Simulation summary

aqueous [Bi(H2PO4)(H2O)7]²⁺ (square antiprismatic, singlet, ligand bound by 1 phosphoryl O, protonated at phosphoryl O ×2; ligand, in any protonation state: phosphate) was studied in ωB97M-V/SMD//B3LYP-D4 with no outer waters, where its Wiberg bond order from Bi to the ligand's phosphoryl O equals 0.35, its lowest Bi–OH2 Wiberg bond index equals 0.20 and its max Wiberg BO for Bi–aqua bonds equals 0.24.